DFT results

Formula  Symmetry  System  Method  Remark  Result
Cr4InSe8  F-43m  -  r2SCAN  -  maximum on-site magnetic moment 2.88 μ_B; J_s 0.43 T; abs((N_↑ − N_↓)/(N_↑ + N_↓)) at E_F 100 %; FM stabilisation energy against the most favourable competing order 19 meV per magnetic atom
In5P3Te3  Cm  -  r2SCAN  -  crystal density 5.21 g/cm³; cohesive energy (E_coh) 3.02 eV atom⁻¹; N(E_F) 0.008 per eV per atom
Mn2FeB2  P4/mbm  (111) surface  r2SCAN  -  surface energy 2.90 J/m^2
TaTiSe  P4/nmm  -  Meep, on r2SCAN  -  365 nm extinction ratio as a wire-grid polarizer 29.0 dB; TM transmittance of the wire-grid polarizer at 365 nm 65 %
CdMgSeS  P3m1  -  r2SCAN  -  r2SCAN Boltzmann-transport lattice thermal conductivity κ_l along the best-conducting direction at room temperature 10.70 W/mK
Cu3TaTeSe2S  Cm  -  HSE06  -  calculated minimum direct band gap 2.75 eV; calculated E_g^SOC 2.07 eV
Zn(C2H5N5)(CO3)  Pna21  -  r2SCAN+rVV10  -  K_0 21 GPa
BeAg2GeS4  I-4  -  ensemble Monte Carlo (on r2SCAN's valleys corrected by HSE06)  -  drift velocity of electrons in an electric field of 20 kV/cm 0.754 10⁷ cm/s
La3NS3  Pnma  -  HSE06  -  calculated bandgap 2.22 eV
Al13Fe3  R3c  (11-20) surface plane, spin-restricted  r2SCAN  -  WF 4.18 eV
GeSe2  P-3m1  -  optB86b-vdW  -  volume 23.0 Å3/atom
Sn2HgBa  Cmcm  -  r2SCAN+rVV10  -  enthalpy of formation -0.55 eV atom⁻¹
SbSiTe3  R-3  -  HSE06, on the structure from r2SCAN+rVV10  -  HSE06 electronic dielectric constant 14.87
CrAg2F8  P-1  -  HSE06  relaxed again to an a axis 16% longer than its try's  IR intensity of the strongest mode (HSE06) 1036 km/mol per formula unit; summed intensity of all IR-active modes per unit volume with the HSE06 hybrid functional 23.85 km/mol per Å³; strongest IR line intensity normalized to the sum of all IR intensities, calculated with HSE06 25 %; frequency of the highest optical mode at Γ calculated with the HSE06 hybrid functional, neglecting LO–TO splitting 630 1/cm
HfScN2  R-3m  spin-orbit: if heavy  the Boltzmann equation for a metal (r2SCAN, scaled by Ziman's formula, with PBEsol's spin-orbit correction)  -  r2SCAN Ziman electron-phonon resistivity at 77 K, SOC-corrected where applicable 0.76 uOhm cm
CoHf6N4  Cmcm  -  r2SCAN+rVV10  -  calculated bandgap 0.00 eV
Bi2Ir  P2_1/c  -  r2SCAN+rVV10  -  crystal density 13.68 g/cm³; formation energy with respect to competing phases -14 meV atom⁻¹; cohesive energy (E_coh) 4.29 eV atom⁻¹; N(E_F) 0.07 per eV per atom
L12 Rh3Ti  -  -  r2SCAN  -  imaginary part of the interband dielectric function averaged over 800–2500 nm 42.6; spectrally averaged (700–1350 nm) volume-normalised absorption of a small nanosphere in water 2.9 μm² per μm³; spectrally averaged (400–700 nm) volume-normalised absorption of a small nanosphere in water 6.4 μm² per μm³
AlSc4N3  P6_3/mmc  -  r2SCAN  -  crystal density 3.76 g/cm³; formation energy with respect to competing phases 39 meV atom⁻¹; cohesive energy (E_coh) 5.98 eV atom⁻¹; N(E_F) 0.25 per eV per atom
RbNb3O12Te2  Pbcm  -  r2SCANh  -  net magnetization 0.00 μB/atom
dolomite-type BaTiB2O6  R-3  -  r2SCANh  without LO-TO splitting  highest optical phonon frequency at Γ 1249 1/cm
γ-TeO2  P2_12_12_1  -  MPB, on r2SCAN with the gap of HSE06  -  shortest anomalous-dispersion wavelength λ_min of a waveguide 713 nm
CrO2  Pnma  temperature: 300  HSE06  -  4-phonon scattering normalised by total scattering for heat-transporting modes at room temperature (phonon Boltzmann equation, HSE06 hybrid DFT) 2.6 %; Λ at κ_cum/κ_L = 0.5 (HSE06 phonon BTE, 300 K) 52.4 nm
NbNaN2  R-3m  -  r2SCAN  -  rigidity modulus 103 GPa; Young's modulus E 249 GPa
LaNi3Ge2  P63/mmc  -  r2SCAN  -  enthalpy of formation -0.58 eV atom⁻¹
MoAl4  Cm  -  r2SCAN  -  rms group velocity of electrons at the Fermi energy 2.56 10⁵ m/s; plasma frequency ω_p along a 2.40 eV; ω_p,b 1.17 eV; c-axis plasma frequency 2.46 eV
GaFeLa2O6  P2_1/c  gap: own, wavelength: 413, thickness: 200  r2SCAN+U  -  calculated absorption onset offset E_onset − E_g 0.49 eV; calculated Kane parameter E_p for the transition across the lowest direct bandgap 0.00 eV; real part of the complex refractive index at 413 nm 2.59; birefringence Δn at 413 nm 0.077
SnMgCu2Se4  I-4  wavelength: 230  HSE06 with independent particles, at long wavelengths  -  zero-frequency refractive index n(0) from HSE06 bands in the IPA 2.65; static birefringence Δn (HSE06, IPA) 0.016
trigonal SrGe2  -  -  phonons alone in r2SCAN, at 300 K  -  r2SCAN electron mean free path at room temperature, including any spin-orbit correction 27.5 nm; ρ_ph(300 K) 55.93 uOhm cm
Ga3ZnPu2  P6_3/mmc  -  r2SCAN, for the best-conducting or the mean polarisation  above a zero of ε1 at 1.20 eV that is too damped to count  ħω_p of the lowest plasmon (most conductive polarisation or polarisation average) 13.97 eV
BaZrB2O6  R-3c  (10-14) surface plane  r2SCAN  -  surface energy 0.72 J/m^2
YAgF4  P4/mmm  -  PBE0  -  calculated minimum direct band gap 5.59 eV; crystal density 5.21 g/cm³; formation energy with respect to competing phases 20 meV atom⁻¹